{"compound": "Pt3ZrSe5Te3", "space_group": "P3m1, #156", "system": "S(Se) (site 5 of 5), 1-in-15 replacement", "method": "r2SCAN+rVV10", "ΔE_sub [eV]": -0.40}
{"compound": "Al2Co3Fe", "space_group": "P4/mmm, #123", "system": "Cu(Co) (8-fold site), 1-in-12 replacement", "method": "DFT (PBEsol)", "total magnetic moment per cell [μ_B]": 21.38, "largest local spin magnetic moment μ_spin [μ_B]": 2.824}
{"compound": "Y6GeTe3Se2", "space_group": "C2/m, #12", "system": "Cl(Te) (site 1 of 2), 1-in-9 replacement", "method": "r2SCAN meta-GGA", "electronic DOS in a window of about ±0.4 eV centered on the Fermi energy [states/eV per atom]": 0.399}
{"compound": "Co2Ta", "space_group": "Fd-3m, #227", "system": "W(Ta), 1-in-8 replacement", "method": "DFT (PBEsol)", "remark": "doubtful", "total magnetic moment per cell [μ_B]": 4.412}
{"compound": "Ta4Pt4SiGe3", "space_group": "Pm", "method": "SevenNet-0 (machine-learned potential)", "remark": "doubtful: it relaxed to a cell whose proportions differ from the given one's by over 8%", "V/N [Å3/atom]": 16.1}
{"compound": "InCa6O8", "space_group": "Fm-3m, #225", "system": "neutral H(i), 30-atom supercell, referenced to the pure elements", "method": "BEEF-vdW", "remark": "doubtful: it includes the strain energy of another functional's geometry", "E_f [eV]": -2.12}
{"compound": "BaAl2Ge2", "space_group": "I4/mmm", "system": "(101) surface, 4.0 Å film", "method": "r2SCAN meta-GGA", "remark": "doubtful: so small a gap may close between the k-points", "calculated VBM–CBM gap [eV]": 0.06}
{"compound": "B2CS", "space_group": "I-42d, #122", "method": "r2SCAN+rVV10", "harmonic mean of the directional hole effective masses [m_e]": 0.325}
{"compound": "SiSSe", "space_group": "P21/c", "system": "sheet, 1 layer", "method": "HISS", "E_vac − E_CBM [eV]": 2.86}
{"compound": "NiFr2H3F", "space_group": "Fmm2, #42", "method": "HSE06 hybrid DFT", "calculated VBM–CBM gap [eV]": 3.18}
{"compound": "Hf6ScN8", "space_group": "Fm-3m, #225", "method": "MVS", "electronic DOS in a window of about ±0.4 eV centered on the Fermi energy [states/eV per atom]": 0.147}
{"compound": "PtRhRuNb", "space_group": "Pmmm, #47", "system": "neutral v(Ru), 32-atom supercell, referenced to the pure elements", "method": "DFT-LDA", "remark": "doubtful: it includes the strain energy of another functional's geometry", "E_f [eV]": 2.32}
{"compound": "MgZn3Se3Te", "space_group": "R3m", "system": "(11-20) surface, 10.3 Å film", "method": "optB86b-vdW", "E_vac − E_CBM [eV]": 3.95}
{"compound": "Mg3H4Si2O9", "space_group": "P31m", "method": "HSE06+D3", "calculated VBM–CBM gap [eV]": 6.29}
{"compound": "Li2WO4", "space_group": "R-3", "expt.": "optical gap = 4.1 eV (direct allowed Tauc fit, UV-Vis Kubelka-Munk Tauc plot)", "method": "HSE06 hybrid DFT", "calculated VBM–CBM gap [eV]": 6.77}
{"compound": "Cu3RuLa4", "space_group": "Pmm2, #25", "method": "SG4", "formation energy per atom [eV per atom]": -0.13}
{"compound": "Sc3In3Ga2N8", "space_group": "Cm", "system": "neutral Ga-on-In antisite (site 3 of 3), 48-atom cell, from the pure elements", "method": "DFT-LDA", "remark": "doubtful: it includes the strain energy of another functional's geometry", "E_f [eV]": -0.54}
{"compound": "Ga4Ru5Mn(101) slab", "space_group": "P4/mmm, #123", "system": "11.7 Å thin film", "method": "PET-OMat-S (machine-learned potential)", "surface formation energy [J/m²]": 2.26}
{"compound": "Ga4SiO8(001) slab", "space_group": "C2/m, #12", "system": "7.5 Å thin film", "method": "r2SCAN+D3(BJ)", "remark": "doubtful: it includes the strain energy of another functional's geometry", "surface formation energy [J/m²]": 1.67}
{"compound": "Cu7Ni5", "space_group": "P3m1, #156", "system": "Pd(Cu) (site 1 of 7), with 14.3% palladium", "method": "DFT (PBEsol)", "remark": "doubtful", "spin polarization near the Fermi level [%]": -42.71, "total magnetic moment per cell [μ_B]": 2.591}
{"compound": "Cu3Sr2Se2O2", "space_group": "I4/mmm, #139", "method": "HSE06 hybrid DFT", "remark": "doubtful: a missing or small moment may come from starting with too little spin, or none", "electronic DOS in a window of about ±0.4 eV centered on the Fermi energy [states/eV per atom]": 0.173}
{"compound": "FeCsF3", "space_group": "Pm-3m, #221", "system": "neutral v(Cs), supercell size: 35 atoms", "method": "HSE06 hybrid DFT", "total magnetic moment per cell [μ_B]": 29, "largest local spin magnetic moment μ_spin [μ_B]": 4.276}
{"compound": "TaRbSBr4", "space_group": "C2, #5", "system": "neutral O(i), supercell size: 28 atoms", "method": "HSE06+D3(BJ)", "calculated widest gap in the density of states around E_F [eV]": 2.312, "calculated E_gap (HOMO-LUMO) [eV]": 2.312}
{"compound": "Sn2Ni9Sb", "space_group": "I4/mmm, #139", "system": "neutral v(Sn), supercell size: 48 atoms", "method": "HSE06 hybrid DFT", "electronic DOS in a window of about ±0.4 eV centered on the Fermi energy [states/eV per atom]": 0.488}